Computed values

Within HSEsol, the (10-10) surface of PdNiIn3 (P-3m1) (3.8 Å film) is found to have a calculated VBM–CBM gap of 0.00 eV.
tetragonal lanthanum tantalate (LaTaO4) (#88) was studied in hybrid DFT (HSE06), where its calculated VBM–CBM gap equals 6.23 eV.
Within N12-SX, a (10-10) slab of PbSnS2 (approximately 8 Å thick, {211} in cubic notation, with mercury replacing the outermost lead) is found to have a calculated VBM–CBM gap of 0.66 eV.
monoclinic MgRhZn (#6) was studied in hybrid DFT (HSE06), where its calculated VBM–CBM gap equals 0.00 eV.
Within DFT (PBEsol), orthorhombic SrPdNiGa5 (#44) is found to have a calculated VBM–CBM gap of 0.00 eV.
Within DFT (r2SCAN), orthorhombic IrRuRh4Ni2Al8 (#44) is found to have a calculated VBM–CBM gap of 0.00 eV.
Within HSEsol+SOC, the (110) tetragonal NbPt3Al2 surface (#123) (8.0 Å thick) is found to have a calculated VBM–CBM gap of 0.00 eV.
rhombohedral La4HfTi2O12 (#148) was studied in hybrid DFT (HSE06), where its calculated VBM–CBM gap equals 5.06 eV.
Within DFT (r2SCAN), the (110) surface of WCrB2 (I41md) (4.3 Å film) is found to have a calculated VBM–CBM gap of 0.00 eV.
Within hybrid DFT (HSE06), the (110) orthorhombic AgCu5 surface (#38) (5.5 Å thick) is found to have a calculated VBM–CBM gap of 0.00 eV.
Within WC, V5Al (Cmmm) is found to have a calculated VBM–CBM gap of 0.00 eV.
the (100) tetragonal SrPtAuSn2 surface (#129) (9.4 Å thick) was studied in r²SCAN+rVV10, where its calculated VBM–CBM gap equals 0.00 eV.